First-principles data

At the r²SCAN+rVV10 level, the band of the Si-O stretch of OH bonded to Si (the higher in wavenumber of 2 such; one mode per cell) at the reacting site after the step O-H* + Hf(MeCp)2Me(OMe) → O-Hf(MeCp)Me(OMe)* + MeCpH on low-cristobalite SiO2(101) (single-silanol coverage: 4.9 nm⁻²) (1.6 nm² supercell) (remark: not checked against measurements; the product may have lower forms) shows an infrared intensity I⊥ (per cell, field perpendicular to the surface plane) of 66 km/mol. At the PBEsol level, the band of the As-H stretch of AsH2 bonded to Si (the higher in wavenumber of 2 such; one mode per cell) at the reacting site after the step AsH3(g) → AsH2* + H* (at the two atoms of one dimer (bare Si and bare Sn)) on clean Si(001)-2×1 (2.4 nm² cell) (remark: not checked against measurements; the product may have lower forms) shows an infrared intensity I⊥ (per cell, field perpendicular to the surface plane) of 2.0 km/mol.